{"compound": "surface reaction of acac ligands with adsorbed N2H4 to adsorbed Hacac and NH2NH on Mo(110)", "system": "Hacac: acetylacetone (enol), acac: acetylacetonate", "method": "RPBE//rev-vdW-DF2", "remark": "not checked against measurements", "reaction energy (each species adsorbed separately) [eV]": 0.14}
{"compound": "Ge (Fd-3m) with In on 0.463% of the Ge sites (2.0×10²⁰ cm⁻³)", "system": "periodic array of neutral dopants, at the undoped r2SCAN lattice, conduction band edge taken at L", "method": "DFT (r2SCAN)", "remark": "the same calculation in HSE06 missed its lab check", "change from spin-orbit coupling in the optical effective mass (undoped host with as many holes in rigid bands) [%]": 19}